First-principles data

Calculations on Cs2CuSbBr6 in Fm-3m with r2SCAN+rVV10 yield a number of electrons in occupied 5p states per Cs atom of 6.0, a Cs 5p-band center vs. VBM (occupied states) of -8.45 eV, a number of electrons in occupied 3d states per Cu atom of 9.8, a Cu 3d-band center vs. VBM (occupied states) of -1.55 eV, a number of electrons in occupied 5s states per Sb atom of 1.9 and a Sb 5s-band center vs. VBM (occupied states) of -8.86 eV.
With r2SCAN, we obtain for La2Au3InGe4 in P-4m2 a number of electrons in occupied 5d states per La atom of 2.1, a centre of gravity of the occupied La 5d states with respect to the Fermi energy of -3.01 eV, a number of electrons in occupied 4f states per La atom of 0.2, a centre of gravity of the occupied La 4f states with respect to the Fermi energy of -1.77 eV, a number of electrons in occupied 5d states per Au atom of 9.5 and a centre of gravity of the occupied Au 5d states with respect to the Fermi energy of -5.64 eV.
Calculations on Ba3Y2ReO9 in P-3m1 with r2SCAN yield a number of electrons in occupied 5p states per Ba atom of 5.9, a centre of gravity of the occupied Ba 5p states with respect to the Fermi energy of -13.13 eV, a number of electrons in occupied 4d states per Y atom of 1.3, a centre of gravity of the occupied Y 4d states with respect to the Fermi energy of -3.98 eV, a number of electrons in occupied 5d states per Re atom of 4.0 and a centre of gravity of the occupied Re 5d states with respect to the Fermi energy of -6.35 eV.
Calculations on Zr2AuGa in P4/mmm with r2SCAN yield a number of electrons in occupied 4d states per Zr atom of 3.1, a centre of gravity of the occupied Zr 4d states with respect to the Fermi energy of -1.92 eV, a number of electrons in occupied 5d states per Au atom of 9.5, a centre of gravity of the occupied Au 5d states with respect to the Fermi energy of -5.22 eV, a number of electrons in occupied 4s states per Ga atom of 1.2 and a centre of gravity of the occupied Ga 4s states with respect to the Fermi energy of -6.69 eV.